Q: What does r2SCAN give for NbVSi [Pnma]?
A: The 400–700 nm absorption cross section per volume of a sphere in water in the small-particle limit is 12 μm²/μm³ and the 700–1350 nm absorption cross section per volume of a sphere in water in the small-particle limit is 4.4 μm²/μm³.

Q: What does r2SCAN+U give for CaCuPtO₄ [Imma]?
A: The Curie–Weiss temperature is 10 K.

Task: estimate the r2SCAN result for titanium mononitride [P6₃/mmc].
Answer: ε2^inter(0.5 eV) 9.1, ε2^inter(0.75 eV) 12, ε2^inter(1 eV) 11, ε2^inter(1.25 eV) 24, ε2^inter(1.5 eV) 14 and ε2^inter(2 eV) 12

Q: What does r2SCAN shifted to the HSE06 gap give for RbClF₄ [C2/c]?
A: The photon energy at which the direct absorption coefficient reaches 1 μm⁻¹ is 5.80 eV, the calculated absorption onset relative to the band gap is 0.16 eV, the photon energy at which the direct absorption coefficient reaches 10 μm⁻¹ is 6.54 eV, the α_dir(589 nm) is 0.00 per μm and the photovoltaic efficiency limit of a 0.5 μm film from direct optical transitions is 0.0 %.

Task: estimate the r2SCAN+U+rVV10 result for C₄H₂₀Cl₄CoN₂O₄ [P1̄].
Answer: ⟨q_Bader⟩(N) -1.13 e, ⟨q_Bader⟩(H) 0.36 e, ⟨q_Bader⟩(Co) 1.43 e, ⟨q_Bader⟩(C) 0.38 e, ⟨q_Bader⟩(O) -1.22 e and ⟨q_Bader⟩(Cl) -0.75 e

Q: What does HSE06 give for CdZn₂PBr₃ [Pm]?
A: The calculated Eg^dir is 2.62 eV and the calculated energy gap including spin-orbit interaction is 2.61 eV.

Task: estimate the r2SCAN+rVV10 result for Tl4MnSc3Se8 [R-3m].
Answer: magnetic moment 0.3 μB/atom

Q: What does r2SCAN+U give for Fe₂RhO₆ [P4₂/mnm]?
A: The ε2^inter(0.5 eV) is 31, the ε2^inter(0.75 eV) is 19, the ε2^inter(1 eV) is 15, the ε2^inter(1.25 eV) is 13, the ε2^inter(1.5 eV) is 11 and the ε2^inter(2 eV) is 10.

Task: estimate the r2SCAN+rVV10 result for CrTa₂SeS₅ [Cm].
Answer: calculated band gap in the semiconducting spin channel 1.43 eV

Q: What does r2SCAN give for Hf₂NbMn₃ [Amm2]?
A: The density of states at the Fermi energy including spin-orbit interaction is 0.88 per eV per atom and the E_coh (SOC) is 4.78 eV/atom.

Q: What does r2SCAN give for Sc₂Rh₃Ir₃B₄ [P2/m]?
A: The ⟨q_Bader⟩(Sc) is 1.58 e, the ⟨q_Bader⟩(Rh) is -0.43 e, the ⟨q_Bader⟩(Ir) is -0.69 e and the ⟨q_Bader⟩(B) is 0.05 e.

Q: What does r2SCAN give for Sc₂Mo [P4/nmm]?
A: The hyperbolic spectral bandwidth Δ(ħω) is 0.00 eV and the mean interband ε″ (800–2500 nm) is 45.

Task: estimate the r2SCAN result for wöhlerite (Na₂Ca₄ZrNbSi₄O₁₇F).
Answer: mean Na Bader volume 8.4 Å^3, mean Ca Bader volume 12.0 Å^3, mean Zr Bader volume 10.0 Å^3, mean Nb Bader volume 9.3 Å^3, mean Si Bader volume 2.8 Å^3 and mean O Bader volume 16.0 Å^3

Task: estimate the r2SCAN result for Cu₄Zn₅Si [C2/m].
Answer: mean Cu Bader volume 12.6 Å^3, mean Zn Bader volume 13.9 Å^3 and mean Si Bader volume 15.2 Å^3

Q: What does r2SCAN+rVV10 give for C₁₁H₄F₃NS [P1̄]?
A: The E(VB) − E(VB−1) is 0.06 eV.

Task: estimate the r2SCAN+rVV10 result for AgGa₂Se₄ [I4̄].
Answer: density of states at the Fermi level 0.75 per eV per atom

Task: estimate the r2SCAN+rVV10 result for NaLiGeBr4 [Imma].
Answer: conduction-band effective mass 0.57 m_0

Task: estimate the r2SCAN+rVV10 result for La₄CuAu₂Sb₈ [I4̄2m].
Answer: mean La Bader volume 22.6 Å^3, mean Cu Bader volume 14.7 Å^3, mean Au Bader volume 24.4 Å^3 and mean Sb Bader volume 31.6 Å^3

Q: What does HSE06 give for Cs₃CeNd₂S₆ [C2/m] (remark: 4f levels left out)?
A: The calculated Eg^dir is 2.76 eV.

Task: estimate the r2SCAN result for Zr3BS2 [C2/m] (remark: metallic, and in good metals electrons carry most of the heat).
Answer: ratio of bulk to shear moduli (K/G) 1.62, speed of sound (longitudinal) 6.53 km/s, shear wave velocity 3.81 km/s, mean sound speed 4.22 km/s, Debye temp. 487 K and minimum phonon thermal conductivity 1.2 W/m·K

Task: estimate the r2SCAN result for PaSc2Fe2 [Immm].
Answer: cell volume per atom 18 Å^3/atom

Task: estimate the r2SCAN+rVV10 result for SrBi5O9 [P1].
Answer: density of states at the Fermi energy including spin-orbit interaction 0.05 per eV per atom

Q: What does r2SCAN give for La2NiZnGe4 [Amm2]?
A: The Ni–Ge nearest-neighbor distance is 2.38 Å, the Zn–Ge nearest-neighbor distance is 2.42 Å, the La–Ge nearest-neighbor distance is 3.22 Å and the La–Zn nearest-neighbor distance is 3.28 Å.

Q: What does HSE06 give for RbMgVO₄ [F4̄3m]?
A: The calculated Eg^dir is 5.52 eV and the calculated energy gap including spin-orbit interaction is 5.29 eV.